DFT results

r2SCAN+rVV10 gives one Hf atom on free-standing graphene with a 21.8° tilt boundary of pentagons and heptagons (at the transition state for passing through) an atom-to-midplane distance of the sheet of 0.18 Å, a Bader effective charge of Hf, positive for electron loss of 2.20 e, an atomic moment of hafnium by Hirshfeld analysis of 0.00 Bohr magnetons, a net spin magnetization of 0 Bohr magnetons, a nearest-neighbour Hf–C distance of 2.05 Å and a distortion energy of the sheet of 12.35 eV.
r2SCAN-D4/SMD//B3LYP-D4 predicts that aqueous Ti-O scission with H2PO4⁻ as the etching species (Ti(OH)3-OTi(OH)3 cluster for TiO2) (3 further explicit waters, etchant at 1 mol/L, a second alternative to the lowest path found, a path on which the metal first binds the new group) (remark: this method missed its lab check; the metal has fewer neighbors than in many solids, so may react far more easily than its film; the metal may hold too few waters; ωB97M-V's barriers on metals are below measured ones; forms with a further bridge, which can be much lower, were left out) has an effective activation Gibbs energy at 25 °C (maximum rise above the lowest preceding minimum, reactants included) of 61.5 kJ/mol.
r2SCAN gives interstitial O in amorphous In-Zn oxide (In:Zn = 1:3) (at a site where it rests at charge 0 as a peroxide ion, with O bonded to Zn at 1.94 Å, Zn at 2.09 Å, In at 2.42 Å, and O bonded to Zn at 2.01 Å, In at 2.16 Å, Zn at 2.50 Å, Fermi level at the conduction band minimum, against ½O2) (remark: a learned potential made the glass; not checked against measurements, and a related check on crystals missed; a single hole may be bound too weakly; one site in one model) a formation energy in charge state -1 of 0.49 eV.
harmonic transition-state theory on rev-vdW-DF2 predicts that the reaction Ir(C2H4)2(acac)* → Ir(C2H4)(acac)* + C2H4* on Ir(111) (acac: acetylacetonate) (remark: this method missed its lab check on barriers; it probably has a faster way to split; DFT didn't follow the whole path) has a log10(k_1/s⁻¹), forward step, T = 200 °C of 8.7, a log10(k_1/s⁻¹), forward step, T = 300 °C of 9.4, a log10(k_1/s⁻¹), forward step, T = 400 °C of 9.9, a log10 of the reverse rate constant in s⁻¹ at 300 °C, per site at unit coverages of 1.6 and a base-10 logarithm of the reactive sticking coefficient at 300 °C of 0.0.